First-principles data

Crystal; Case; Method; Remark; Result
bare Rh(111) surface; "Co atom (bonded to 5 C; one of 2 alike) of intact adsorbed dicobalt hexacarbonyl tert-butylacetylene, coverage 1.01 × 10¹⁴ cm⁻²"; r2SCAN+rVV10; at best metastable, as a reacted form is lower; "distance from Co to its nearest bonded C neighbour 1.74 Å; longest Co–C bond 2.02 Å; vertical distance above the highest heavy atom of the adsorbate-free surface 2.3 Å"
bare Ir(111) surface; "Co atom (in C6H5CoO; bonded to 6 C, and to 3 Ir of the surface) of the adsorbed product of the step CoCp(CO)2 → Co(C5H5)(CO)* + CO*, coverage 0.98 × 10¹⁴ cm⁻²"; r2SCAN+rVV10; the product may have lower forms; "distance from Co to its nearest bonded C neighbour 1.92 Å; longest Co–C bond 2.10 Å; closest Co–Ir contact distance to the surface 2.46 Å; longest Co–Ir bond length to the surface 2.68 Å; vertical distance above the highest heavy atom of the adsorbate-free surface 2.1 Å"